Relaxed structures from a DFT study of these cases:
- a Si vacancy with added 2 H near the interface of nitrided SiO2 on 4H-SiC(11-20)
- a Si vacancy near the interface of nitrided SiO2 on 4H-SiC(11-20)

They can include metastable forms and reference structures, such as a clean host or a free molecule. Learned potentials proposed many of the starting structures, and made any amorphous part.

A periodic cell (C68H6N12O60Si106, charge +1, net moment 1 μB), relaxed in r2SCAN:
252
Lattice="10.6618 0 0 0 10.0772 0 0.2082 1.0451 27.3764" pbc="T T T"
Si 2.622 0.167 0.585
C 2.712 2.128 0.552
Si 0.936 2.877 0.621
Si 8.004 0.396 0.714
Si 9.937 5.383 0.668
Si 6.182 7.815 0.699
C 6.289 9.688 0.693
Si 6.257 2.851 0.77
N 0.862 4.64 0.84
Si 4.576 5.284 0.766
Si 0.921 7.839 0.755
N 0.992 9.602 0.84
N 7.842 2.147 0.899
N 6.199 4.603 0.888
N 4.61 7.035 0.901
N 9.996 7.133 0.889
C 0.029 2.124 2.122
C 8.921 4.665 2.114
C 7.19 7.169 2.143
C 3.605 9.656 2.12
C 8.948 9.697 2.148
Si 0.061 0.236 2.155
Si 5.362 0.261 2.188
C 5.335 2.144 2.236
Si 3.57 2.741 2.189
Si 8.899 2.774 2.162
C 3.569 4.639 2.21
Si 1.806 5.27 2.186
Si 7.152 5.282 2.184
C 1.86 7.151 2.207
Si 3.63 7.75 2.196
Si 8.965 7.796 2.166
Si 2.705 0.215 3.697
Si 8.055 0.245 3.72
C 2.681 2.115 3.718
C 8.05 2.147 3.74
Si 0.905 2.748 3.706
Si 6.258 2.764 3.749
C 0.92 4.641 3.735
C 6.271 4.658 3.749
Si 4.48 5.271 3.748
Si 9.808 5.28 3.71
C 9.815 7.18 3.739
Si 0.942 7.79 3.735
Si 6.283 7.796 3.719
C 0.924 9.683 3.729
C 6.272 9.688 3.721
C 4.502 7.172 3.76
Si 0.045 0.236 5.265
Si 5.38 0.236 5.26
C 5.368 2.131 5.281
C 10.698 2.13 5.264
Si 3.587 2.747 5.261
Si 8.925 2.758 5.274
C 3.59 4.637 5.282
C 8.925 4.647 5.263
Si 1.812 5.269 5.265
Si 7.15 5.28 5.275
C 1.826 7.166 5.271
C 7.159 7.174 5.269
Si 3.603 7.793 5.278
Si 8.933 7.797 5.269
C 3.6 9.682 5.258
C 8.93 9.685 5.269
C 2.704 2.129 6.814
C 8.034 2.134 6.82
Si 0.927 2.752 6.798
Si 6.257 2.756 6.81
C 0.927 4.64 6.809
C 6.26 4.645 6.817
Si 4.484 5.272 6.812
Si 9.815 5.276 6.799
C 4.488 7.168 6.828
C 9.818 7.171 6.811
Si 0.934 7.793 6.793
Si 6.262 7.797 6.799
C 0.933 9.681 6.815
C 6.262 9.683 6.808
Si 2.709 10.312 6.801
Si 8.039 10.317 6.804
C 10.7 2.129 8.346
C 8.924 4.643 8.346
Si 1.818 5.271 8.333
Si 7.149 5.278 8.342
C 1.826 7.166 8.326
C 7.144 7.173 8.343
Si 8.919 7.795 8.334
Si 5.377 10.315 8.341
Si 10.702 10.316 8.348
C 5.37 2.13 8.351
Si 3.595 2.754 8.35
Si 8.923 2.754 8.352
C 3.596 4.645 8.358
Si 3.599 7.794 8.355
C 3.598 9.681 8.357
C 8.927 9.683 8.352
Si 0.91 7.795 9.822
C 2.702 2.128 9.905
C 8.038 2.132 9.908
Si 0.922 2.742 9.88
Si 6.259 2.759 9.877
C 0.923 4.63 9.871
C 6.267 4.642 9.886
Si 4.493 5.269 9.889
Si 9.81 5.269 9.876
C 4.498 7.169 9.934
C 9.812 7.167 9.866
Si 6.274 7.804 9.881
C 0.93 9.681 9.904
C 6.266 9.688 9.889
Si 2.707 10.315 9.891
Si 8.047 10.316 9.892
C 1.783 7.166 11.322
C 10.708 2.12 11.434
C 5.375 2.167 11.423
Si 3.585 2.755 11.44
C 3.603 4.639 11.423
C 8.932 4.63 11.439
Si 1.817 5.251 11.379
Si 7.159 5.268 11.41
C 7.223 7.136 11.364
Si 3.533 7.818 11.404
Si 8.974 7.803 11.41
C 8.934 9.69 11.448
Si 5.385 10.344 11.408
Si 8.924 2.743 11.452
C 3.599 9.697 11.457
Si 10.713 10.306 11.457
H 6.701 7.458 12.266
Si 9.853 5.266 12.95
Si 1.005 7.806 12.864
C 2.678 2.135 13.042
C 8.029 2.154 13.043
Si 0.902 2.704 12.995
Si 6.253 2.804 12.974
C 0.944 4.614 12.951
C 6.257 4.728 13.008
Si 4.426 5.24 13.002
C 9.906 7.161 12.963
C 6.266 9.848 12.974
Si 2.717 10.341 13.004
Si 8.073 10.318 13.015
C 3.908 7.053 13.126
C 0.97 9.665 13.079
H 6.168 8.78 13.174
N 2.342 7.036 13.956
N 10.6 1.998 14.321
N 5.254 2.213 14.294
N 3.504 4.563 14.332
N 9.027 9.596 14.348
Si 1.939 5.308 14.352
N 7.392 7.112 14.423
Si 8.983 7.844 14.45
Si 5.381 10.556 14.42
Si 3.645 2.841 14.495
Si 9.02 2.763 14.543
Si 7.276 5.356 14.479
C 3.672 9.788 14.536
C 9.043 4.658 14.554
Si 10.618 10.329 14.572
Si 3.71 7.976 14.664
H 3.159 10.18 15.425
O 6.336 10.098 15.622
O 0.989 5.334 15.673
H 8.442 2.264 15.809
O 6.489 4.927 15.818
O 9.708 7.159 15.765
Si 10.021 5.54 15.912
O 3.157 2.494 16.023
O 4.16 7.391 16.069
O 0.477 9.874 16.074
O 4.193 4.675 17.125
Si 5.775 5.037 17.249
Si 6.461 10.029 17.205
Si 3.373 3.313 17.433
O 9.631 5.059 17.397
Si 4.716 7.612 17.588
O 7.86 9.363 17.575
O 5.239 9.125 17.749
Si 0.58 9.949 17.72
O 6.477 1.437 17.774
O 5.908 6.549 17.792
O 0.476 1.427 18.11
O 1.936 3.587 18.086
O 2 9.356 18.223
O 6.447 3.998 18.269
O 4.265 2.494 18.513
O 3.53 7.328 18.631
O 10.131 9.143 18.593
Si 5.873 2.563 18.737
Si 0.992 2.65 19.019
Si 9.924 5.016 18.995
Si 8.573 9.275 19.024
O 0.477 6.039 19.338
O 10.357 3.519 19.429
Si 2.756 8.526 19.404
O 7.909 8.001 19.76
O 8.645 5.478 19.88
O 8.289 10.569 19.963
O 3.896 9.423 20.1
O 6.34 2.321 20.241
O 1.866 2.14 20.27
O 1.771 7.941 20.539
Si 0.668 6.791 20.77
Si 8.436 6.845 20.753
Si 7.234 1.192 20.989
O 9.894 7.392 21.229
Si 4.564 9.819 21.517
O 6.158 10.146 21.469
Si 2.367 1.846 21.77
O 3.781 1.088 21.925
O 1.049 5.719 21.923
O 7.449 6.606 21.997
O 8.085 1.954 22.135
O 1.186 0.968 22.46
O 4.299 8.588 22.529
O 2.607 3.202 22.621
O 9.69 4.123 22.648
O 7.007 4.21 22.93
Si 8.338 3.28 23.047
Si 0.183 5.162 23.182
Si 6.833 5.789 23.274
O 5.298 6.303 23.535
Si 4.936 7.878 23.833
O 10.175 6.383 23.97
O 6.389 8.531 24.042
Si 1.019 10.839 24.058
Si 2.301 3.399 24.199
O 1.192 4.554 24.279
O 10.129 10.718 24.42
O 1.906 9.582 24.511
O 8.593 2.795 24.578
O 7.685 5.991 24.646
O 1.642 2.056 24.811
O 8.878 8.268 25.05
O 7.552 10.53 25.003
O 3.6 3.739 25.078
Si 9.087 6.668 25.108
O 4.004 8.215 25.126
Si 8.893 1.331 25.186
Si 7.421 8.941 25.188
Si 2.844 9.165 25.758
Si 4.036 3.99 26.608
O 9.518 6.12 26.57
O 6.888 8.4 26.61
O 3.385 10.484 26.606
O 9.166 1.305 26.775
O 5.588 3.47 26.821
H 0.396 3.608 26.768
O 4.101 5.618 26.835
O 1.878 8.362 26.782
H 5.958 11.08 27.178

A periodic cell (C68H6N12O60Si106, charge +1, net moment 1 μB), relaxed in r2SCAN:
252
Lattice="10.6618 0 0 0 10.0772 0 0.2082 1.0451 27.3764" pbc="T T T"
Si 2.624 0.162 0.604
C 2.714 2.125 0.571
Si 0.939 2.877 0.642
Si 8.005 0.402 0.728
Si 9.937 5.381 0.687
Si 6.188 7.814 0.721
C 6.292 9.687 0.715
Si 6.258 2.852 0.796
Si 4.576 5.283 0.784
Si 0.922 7.836 0.781
N 7.842 2.15 0.926
N 0.862 4.639 0.865
N 6.199 4.604 0.913
N 4.613 7.036 0.917
N 9.995 7.131 0.914
N 0.993 9.6 0.863
C 0.03 2.125 2.145
C 8.921 4.666 2.138
C 3.606 9.656 2.142
Si 0.062 0.237 2.179
Si 5.363 0.262 2.213
Si 3.57 2.741 2.209
Si 8.901 2.776 2.187
C 3.569 4.639 2.229
Si 1.805 5.271 2.211
Si 7.152 5.284 2.21
C 1.859 7.152 2.236
C 7.19 7.171 2.171
Si 3.632 7.751 2.215
Si 8.965 7.797 2.192
C 8.948 9.7 2.168
C 5.336 2.145 2.262
Si 2.705 0.218 3.719
Si 8.055 0.248 3.747
C 2.681 2.117 3.739
Si 0.905 2.751 3.73
Si 9.807 5.283 3.736
Si 6.282 7.798 3.746
C 8.051 2.15 3.768
Si 6.258 2.766 3.775
C 0.919 4.643 3.761
C 6.271 4.66 3.776
Si 4.479 5.273 3.767
C 4.501 7.174 3.777
C 9.813 7.184 3.769
Si 0.94 7.793 3.765
C 0.923 9.686 3.757
C 6.272 9.69 3.751
Si 0.043 0.24 5.295
Si 5.378 0.239 5.291
C 5.368 2.134 5.309
C 10.698 2.133 5.292
Si 3.586 2.75 5.282
Si 8.926 2.762 5.302
C 3.589 4.64 5.3
C 8.924 4.652 5.292
Si 1.811 5.273 5.292
Si 7.149 5.283 5.302
C 1.821 7.171 5.305
C 7.156 7.178 5.299
Si 3.601 7.796 5.293
Si 8.93 7.801 5.303
C 3.597 9.685 5.281
C 8.927 9.689 5.303
C 2.703 2.133 6.834
Si 0.927 2.758 6.826
Si 6.258 2.761 6.837
C 0.926 4.646 6.837
C 6.26 4.651 6.847
Si 4.48 5.276 6.827
Si 9.815 5.282 6.83
C 4.48 7.173 6.835
Si 0.926 7.798 6.832
Si 6.257 7.799 6.829
C 0.927 9.687 6.849
Si 2.704 10.318 6.821
Si 8.038 10.322 6.842
C 8.036 2.139 6.853
C 9.812 7.177 6.851
C 6.259 9.687 6.851
C 5.37 2.136 8.38
C 10.703 2.135 8.378
Si 3.592 2.76 8.37
Si 8.929 2.761 8.383
C 3.592 4.646 8.367
C 8.929 4.65 8.381
Si 1.813 5.278 8.365
Si 7.154 5.281 8.373
C 1.803 7.175 8.373
C 7.15 7.177 8.376
Si 3.583 7.797 8.355
Si 8.921 7.8 8.384
C 3.588 9.688 8.377
C 8.922 9.689 8.4
Si 5.365 10.325 8.383
Si 10.699 10.32 8.387
C 2.705 2.135 9.926
C 8.042 2.139 9.944
Si 0.925 2.756 9.913
Si 6.265 2.768 9.899
C 0.929 4.646 9.911
C 6.27 4.649 9.916
Si 4.492 5.276 9.886
Si 9.812 5.279 9.918
C 4.488 7.175 9.878
Si 0.913 7.794 9.908
Si 6.249 7.799 9.893
Si 2.7 10.322 9.911
Si 8.038 10.327 9.937
C 9.776 7.179 9.95
C 0.914 9.684 9.953
C 6.267 9.69 9.959
C 5.392 2.175 11.449
C 3.629 4.653 11.429
Si 1.84 5.268 11.429
C 1.837 7.175 11.41
Si 3.614 7.798 11.395
C 10.708 2.13 11.469
Si 3.591 2.772 11.458
Si 8.933 2.759 11.479
C 8.929 4.653 11.474
Si 7.141 5.265 11.463
C 7.048 7.168 11.513
Si 8.897 7.79 11.513
C 3.593 9.694 11.46
C 8.88 9.687 11.517
Si 10.713 10.31 11.518
Si 5.351 10.364 11.457
C 6.062 7.686 12.522
C 4.695 7.165 12.873
C 2.691 2.147 13.045
Si 0.918 2.732 13.025
Si 6.284 2.807 13
C 0.963 4.634 12.986
Si 4.538 5.272 12.962
Si 9.87 5.279 12.986
C 9.892 7.168 13.005
Si 1.029 7.784 12.982
Si 2.715 10.341 13.005
C 8.056 2.154 13.096
C 6.322 4.672 13.055
H 6.427 8.484 13.146
C 0.969 9.672 13.105
Si 8.175 10.366 13.114
N 2.147 7.099 14.177
Si 5.425 10.524 14.214
N 5.268 2.179 14.28
N 3.558 4.634 14.291
N 10.624 2.007 14.35
Si 1.962 5.373 14.399
Si 3.737 7.811 14.373
N 9.068 9.582 14.418
C 3.768 9.675 14.387
Si 3.669 2.887 14.469
Si 9.059 2.78 14.6
C 9.078 4.664 14.593
Si 7.309 5.32 14.569
Si 9.07 7.8 14.557
Si 10.674 10.344 14.612
N 7.524 7.04 14.694
H 6.76 7.556 15.107
H 3.382 10.007 15.364
O 6.422 9.994 15.386
O 1.044 5.12 15.735
O 6.444 4.783 15.823
O 9.963 7.139 15.777
O 4.368 7.303 15.782
H 8.478 2.263 15.856
O 3.134 2.527 15.97
Si 10.117 5.501 15.952
O 0.543 9.901 16.098
Si 6.454 10.01 17.009
O 4.142 4.664 17.147
Si 5.733 4.998 17.247
Si 4.696 7.586 17.349
Si 3.324 3.293 17.41
O 9.607 5.038 17.409
O 6.409 1.436 17.546
O 5.2 9.117 17.493
O 7.823 9.35 17.499
O 5.872 6.535 17.721
Si 0.579 9.962 17.741
O 0.366 1.424 18.144
O 1.895 3.539 18.085
O 6.389 3.962 18.284
O 3.433 7.356 18.317
O 2.009 9.481 18.314
O 4.222 2.422 18.445
O 10.111 9.089 18.518
Si 5.832 2.485 18.629
Si 8.553 9.242 18.945
Si 0.943 2.632 19.035
Si 9.906 5.002 19.003
O 0.473 6.016 19.31
Si 2.81 8.48 19.311
O 10.326 3.514 19.464
O 7.904 7.976 19.707
O 8.641 5.475 19.899
O 8.296 10.533 19.893
O 4.068 9.193 20.027
O 6.297 2.169 20.117
O 1.82 2.127 20.283
O 1.852 7.865 20.461
Si 0.691 6.78 20.727
Si 8.453 6.862 20.741
Si 7.237 1.134 20.928
O 9.925 7.418 21.18
Si 4.613 9.715 21.459
O 6.201 10.08 21.474
Si 2.381 1.781 21.746
O 3.769 0.975 21.753
O 1.048 5.713 21.894
O 8.069 1.958 22.048
O 7.487 6.641 22.009
O 1.209 0.925 22.478
O 4.311 8.559 22.545
O 2.704 3.102 22.63
O 9.706 4.096 22.618
O 7.028 4.216 22.88
Si 8.341 3.261 22.99
Si 0.197 5.135 23.153
Si 6.86 5.788 23.261
O 5.321 6.284 23.536
Si 4.945 7.854 23.851
O 10.197 6.338 23.977
O 6.395 8.505 24.076
Si 1.033 10.815 24.076
Si 2.34 3.356 24.187
O 1.23 4.511 24.215
O 10.142 10.707 24.439
O 8.577 2.761 24.521
O 1.91 9.555 24.54
O 7.706 5.958 24.643
O 1.663 2.032 24.822
O 7.565 10.503 25.014
O 3.613 3.726 25.095
Si 9.105 6.637 25.11
O 4.008 8.191 25.145
O 8.892 8.236 25.051
Si 8.893 1.324 25.182
Si 7.439 8.915 25.208
Si 2.853 9.145 25.784
Si 4.04 3.985 26.625
O 9.53 6.109 26.585
O 6.919 8.391 26.642
O 3.389 10.47 26.629
O 9.155 1.333 26.775
O 5.591 3.467 26.846
H 0.401 3.61 26.786
O 1.885 8.351 26.815
O 4.104 5.614 26.853
H 5.956 11.078 27.203

A periodic cell (C68H6N12O60Si106, charge +4), relaxed in r2SCAN:
252
Lattice="10.6618 0 0 0 10.0772 0 0.2082 1.0451 27.3764" pbc="T T T"
Si 2.638 0.176 0.584
C 2.732 2.132 0.558
Si 0.959 2.881 0.619
Si 8.024 0.398 0.711
Si 9.958 5.387 0.662
Si 6.2 7.817 0.695
C 6.31 9.689 0.698
Si 6.278 2.853 0.764
N 0.881 4.643 0.849
Si 4.596 5.287 0.761
Si 0.938 7.846 0.76
N 7.862 2.148 0.907
N 6.219 4.605 0.894
N 4.631 7.037 0.913
N 10.016 7.135 0.9
N 1.012 9.607 0.856
C 0.051 2.128 2.132
C 8.944 4.667 2.119
C 3.625 9.659 2.129
Si 0.08 0.241 2.157
Si 5.382 0.264 2.185
C 5.357 2.146 2.242
Si 3.592 2.744 2.184
Si 8.923 2.777 2.157
C 3.591 4.641 2.216
Si 1.829 5.274 2.184
Si 7.176 5.284 2.178
C 1.881 7.154 2.219
C 7.211 7.171 2.151
Si 3.65 7.754 2.194
Si 8.985 7.8 2.164
C 8.969 9.699 2.157
Si 2.728 0.218 3.693
Si 8.078 0.247 3.715
C 2.706 2.116 3.728
C 8.074 2.147 3.749
Si 0.931 2.751 3.702
Si 6.283 2.765 3.743
C 0.945 4.642 3.746
Si 4.505 5.272 3.741
Si 9.833 5.28 3.701
C 9.84 7.18 3.747
Si 0.966 7.792 3.736
Si 6.305 7.797 3.711
C 0.948 9.684 3.744
C 6.296 9.687 3.732
C 6.294 4.657 3.756
C 4.527 7.173 3.769
Si 0.071 0.238 5.264
Si 5.401 0.238 5.251
C 0.063 2.13 5.279
C 5.392 2.129 5.292
Si 3.612 2.748 5.255
Si 8.953 2.757 5.265
C 3.616 4.637 5.293
C 8.951 4.646 5.271
Si 1.84 5.269 5.263
Si 7.178 5.275 5.264
C 1.855 7.166 5.291
C 7.19 7.171 5.28
Si 3.628 7.795 5.271
Si 8.964 7.797 5.261
C 3.624 9.682 5.272
C 8.956 9.684 5.282
C 2.731 2.13 6.83
C 8.06 2.128 6.83
Si 0.955 2.753 6.796
Si 6.285 2.751 6.8
C 0.958 4.641 6.827
C 6.285 4.639 6.824
Si 4.509 5.268 6.804
Si 9.849 5.271 6.786
C 4.52 7.167 6.842
C 9.858 7.166 6.817
Si 0.97 7.794 6.799
Si 6.285 7.799 6.777
C 0.959 9.68 6.836
C 6.289 9.68 6.827
Si 2.731 10.316 6.794
Si 8.066 10.316 6.795
Si 8.954 2.746 8.337
Si 1.848 5.268 8.339
Si 7.186 5.255 8.32
C 7.206 7.151 8.35
Si 3.627 7.802 8.342
Si 8.98 7.793 8.315
Si 0.07 10.316 8.35
Si 5.386 10.313 8.326
C 0.066 2.127 8.366
C 5.394 2.127 8.372
Si 3.614 2.756 8.351
C 3.625 4.644 8.373
C 8.955 4.633 8.354
C 1.863 7.165 8.368
C 3.618 9.685 8.38
C 8.955 9.675 8.369
Si 6.278 7.803 9.775
C 2.724 2.143 9.934
C 8.054 2.117 9.912
Si 0.943 2.75 9.887
Si 6.281 2.735 9.883
C 0.961 4.638 9.907
C 6.287 4.648 9.89
Si 4.507 5.27 9.886
Si 9.855 5.251 9.859
C 9.867 7.147 9.871
Si 0.993 7.797 9.88
C 0.946 9.681 9.94
C 6.298 9.655 9.926
Si 2.722 10.327 9.896
Si 8.065 10.309 9.872
C 4.553 7.168 9.951
C 5.392 2.11 11.449
Si 8.925 2.724 11.435
C 8.948 4.633 11.439
Si 7.191 5.238 11.38
Si 1.847 5.27 11.423
C 1.887 7.183 11.439
Si 8.987 7.75 11.353
Si 5.367 10.274 11.417
C 10.704 2.121 11.454
Si 3.598 2.774 11.464
C 3.644 4.69 11.463
Si 3.677 7.834 11.466
C 8.909 9.637 11.464
C 3.594 9.704 11.478
Si 10.719 10.303 11.467
C 9.854 7.167 12.935
Si 8.004 10.28 12.945
C 7.996 2.089 13.035
Si 0.896 2.745 13.003
Si 6.253 2.759 12.961
C 0.935 4.641 12.987
C 6.272 4.677 12.976
Si 4.512 5.329 13.017
Si 9.843 5.26 12.954
Si 1.018 7.799 12.964
C 6.247 9.489 13.042
Si 2.689 10.363 13.005
C 2.673 2.164 13.066
C 4.756 7.29 13.098
C 0.93 9.682 13.096
C 6.098 7.956 13.352
N 7.12 7.318 14.064
N 2.066 7.117 14.214
N 10.571 2.041 14.335
N 5.256 2.124 14.29
N 3.51 4.658 14.323
Si 8.88 7.79 14.34
Si 1.877 5.384 14.425
Si 7.163 5.385 14.418
N 8.974 9.613 14.422
Si 5.256 10.474 14.358
Si 8.967 2.77 14.532
Si 3.636 2.902 14.507
C 8.934 4.694 14.528
Si 3.59 7.862 14.545
C 3.601 9.72 14.521
Si 10.715 10.4 14.597
H 8.515 9.898 15.297
H 6.54 8.988 15.427
H 3.095 10.089 15.424
O 6.325 9.923 15.633
O 0.844 5.27 15.701
O 9.393 7.108 15.71
H 8.394 2.245 15.796
O 6.38 5.132 15.778
Si 9.895 5.514 15.942
O 4.21 7.385 15.948
O 3.164 2.556 16.025
O 0.429 9.908 16.094
O 4.118 4.742 17.121
Si 5.694 5.119 17.248
O 9.469 5.083 17.413
Si 6.309 10.037 17.37
Si 3.3 3.38 17.462
Si 4.552 7.601 17.53
O 6.279 1.504 17.618
O 7.725 9.383 17.618
O 5.037 9.151 17.681
O 5.797 6.619 17.826
Si 0.528 10.001 17.771
O 0.36 1.475 18.104
O 1.842 3.607 18.058
O 6.42 4.029 18.164
O 1.949 9.461 18.286
O 3.312 7.325 18.486
O 10.044 9.136 18.52
O 4.201 2.596 18.554
Si 5.812 2.634 18.71
Si 0.903 2.689 19.033
Si 9.812 5.041 19.022
Si 8.526 9.268 19.067
O 0.367 6.07 19.314
O 10.258 3.545 19.418
Si 2.682 8.518 19.411
O 7.839 8.005 19.768
O 8.537 5.492 19.902
O 8.265 10.597 19.935
O 3.93 9.27 20.078
O 6.362 2.329 20.153
O 1.787 2.174 20.26
O 1.69 7.944 20.527
Si 0.59 6.791 20.77
Si 8.36 6.855 20.796
Si 7.21 1.212 20.987
O 9.826 7.414 21.225
O 6.131 10.154 21.404
Si 4.544 9.784 21.496
Si 2.337 1.848 21.749
O 3.746 1.071 21.771
O 0.988 5.699 21.883
O 7.384 6.627 22.033
O 8.04 1.971 22.128
O 1.183 0.956 22.452
O 2.633 3.181 22.61
O 9.665 4.108 22.638
O 4.29 8.606 22.556
O 6.981 4.217 22.944
Si 8.31 3.287 23.064
Si 10.822 5.142 23.176
Si 6.797 5.788 23.32
O 5.266 6.305 23.576
Si 4.931 7.886 23.86
O 10.155 6.364 23.958
O 6.392 8.531 24.043
Si 1.017 10.837 24.057
Si 2.311 3.395 24.188
O 1.198 4.548 24.245
O 10.125 10.723 24.409
O 1.906 9.584 24.517
O 8.576 2.792 24.584
O 7.672 5.985 24.673
O 1.645 2.056 24.8
O 8.885 8.263 25.045
O 7.554 10.528 25.019
O 3.603 3.741 25.077
Si 9.084 6.663 25.111
Si 8.896 1.328 25.189
O 4.013 8.229 25.153
Si 7.429 8.937 25.188
Si 2.846 9.177 25.763
Si 4.053 3.993 26.6
O 9.534 6.121 26.574
O 6.903 8.391 26.615
O 3.394 10.494 26.613
O 9.187 1.305 26.777
O 5.603 3.47 26.824
H 0.411 3.609 26.772
O 4.118 5.62 26.839
O 1.892 8.368 26.795
H 5.979 11.082 27.183
